First-principles data

| Formula | Space group | Functional | Result |
|---|---|---|---|
| tetragonal V₅Mn₄Ir | P4/mmm | DFT-r2SCAN | ρ × λ (worst axis) 13.6 ×10⁻¹⁶ Ω m²; current spin polarization -66 % |
| trigonal HfZr₃As₂P₂ | P3m1 | DFT-r2SCAN | ρ × λ (worst axis) 44.5 ×10⁻¹⁶ Ω m² |